DFT results

According to HSE06 + Boltzmann transport with a constant mean free path, TiCuSi in Pnma, orthorhombic (crystal structure from r2SCAN, cell edges b, a, c in order of increasing length) (remark: the same calculation in r2SCAN missed its lab check) has an effective carrier density derived from the magnitude of the averaged Hall coefficient at 295 K of 2.22 ×10²² cm⁻³ and a Hall mobility at 295 K normalized to a 1 nm mean free path of 1.46 cm²/(V s). At the rev-vdW-DF2//r²SCAN+rVV10 level, the etch step (*Ge)2GeF2 + HF(g) → (*Ge)GeF3 + *GeH (HF breaking the Ge-Ge back bond; once the site has reacted with 1 HF) on Si0.5Ge0.5(100)(2×1) with one H per dimer atom (1.22 nm² supercell) (remark: not checked against measurements; one random arrangement of the alloy) shows an adsorption energy before reaction (negative if bound) of -0.42 eV and a product energy with respect to the separated reactants of -0.03 eV. According to r²SCAN+rVV10//rev-vdW-DF2, Al(CH3)2Cp adsorbed on Al/Co-terminated CoAl(110) (remark: the same calculation in rev-vdW-DF2 missed its lab check; some starts fell apart, so it may be short-lived; the slab's lower magnetic state isn't used) has a formation energy (against Al(CH3)2Cp(g)) of -2.41 eV and a formation energy relative to Al(s), CH4(g) and H2(g) of 5.48 eV. According to B2GP-PLYP-D3(BJ)//ωB97X-D3(BJ), the gas-phase bond fission of IrO2H yielding Ir(O)H + O (remark: not checked against measurements) has a BDE(0 K) of 6.25 eV. According to r²SCAN on HSE06 geometries, the O-C pair (O_N–C_Si) in beta-Si3N4 (charge -2, spin 1/2, on the N site with 3 Si at a mean 1.74 Å, about C1 symmetry, nucleus: O with 2 Si at 1.59 to 1.64 Å, part of the defect, 2.4 Å from the atom with the most spin) (remark: in a test radical the isotropic part was over 25% off the all-electron value) has an isotropic hyperfine interaction with the oxygen-17 nucleus of -27.4 MHz and an anisotropic part b of the ¹⁷O hyperfine interaction (A∥ = a_iso + 2b) of -4.53 MHz. According to LAK on r²SCAN geometries, a Ga atom (neighbours O at 1.83, 1.84 and 1.89 Å; nearest metal Ga at 2.82 Å; 3.1 Å from the defect) with the most spin in its sphere at an O vacancy holding one H (charge 0; as H on metal; the missing O was bonded to 3 Ga; nearest metals Ga at 1.8 Å, Ga at 2.0 Å, Ga at 2.7 Å, Ga at 3.1 Å and Ga at 3.4 Å) in amorphous ternary oxide containing indium and gallium in a mole ratio of 1 to 5 (remark: not checked against measurements; a learned potential made the glass; the isotropic part lacks core polarization; this form is never the stable one in HSE06) has an isotropic hyperfine parameter for ⁶⁹Ga of 2960 MHz, a principal ⁶⁹Ga hyperfine coupling constant of smallest magnitude of 2881 MHz, a ⁶⁹Ga hyperfine tensor eigenvalue of second-largest magnitude of 2883 MHz and a principal ⁶⁹Ga hyperfine coupling constant of largest magnitude of 3117 MHz. According to PBEsol, polar orthorhombic (Pca21) ZrO2 with Sr on 3.12% of the cation sites and W on 3.12% of the cation sites (zero stress, one Zr30SrWO64 special quasirandom structure (SQS)) (remark: not checked against measurements) has a unit-cell edge length a of 5.269 Å, a lattice parameter b of 5.064 Å and a c-axis lattice parameter of 5.087 Å. At the r²SCAN+rVV10//rev-vdW-DF2 level, SiH3N(C(CH3)(NCH3))(CH3) adsorbed on Ni/Si-terminated NiSi(010) (axes b < a < c) (remark: the same calculation in rev-vdW-DF2 missed its lab check on binding energies) shows a harmonic-oscillator adsorption free energy at 10 Pa, 200 °C of -0.90 eV, a harmonic-oscillator adsorption free energy at 10 Pa, 300 °C of -0.57 eV and a harmonic-oscillator adsorption free energy at 10 Pa, 400 °C of -0.24 eV.